Computed values

DFT-HSE06 gives a neutral gallium vacancy (site 2 of 4) in Ga2Al2AsSb3 (Pm, No. 6) (32-atom cell) a theoretical widest gap near the Fermi level of 0.608 eV and a theoretical gap between filled and empty levels of 0.000 eV.
DFT-r2SCAN gives O substituting for F (site 2 of 5) in K2HTiF7 (P21/m) (1 in 28) (remark: doubtful) a theoretical widest gap near the Fermi level of 2.335 eV.